the reaction HCOOH* → COOH* + H* on Mo(110) precovered with 1.8 CH2CHCHCH2 per nm², 1.12 nm² cell | RPBE//rev-vdW-DF2 (remark: the layer has a lower arrangement that the search missed; the barrier may be too high, as the path starts above the reactants' lowest state; any barrier to entering the layer is left out) | transition-state energy referenced to the vapour-phase reactant: -0.34 eV
decomposition of NH3* to NH2* + H* on the (10-15) surface of ruthenium precovered with ethylbenzene at 1.8 molecules per square nanometer, 1.69 nm² cell, PhEt: ethylbenzene | optB88-vdW//rev-vdW-DF2 (remark: the same calculation in rev-vdW-DF2 missed its lab check on clean surfaces' barriers; any barrier to entering the layer is left out) | transition-state energy referenced to the vapour-phase reactant: 0.12 eV
the reaction SiH2F2* → SiH2F* + F* on Rh(100) | r²SCAN+rVV10//rev-vdW-DF2 (remark: the same calculation in rev-vdW-DF2 missed its lab check; the path may rise further; it probably has a faster way to split; only an estimate, as no saddle converged; a reactant or product has no intact minimum; further bonds break past the saddle) | transition-state energy referenced to the vapour-phase reactant: -0.35 eV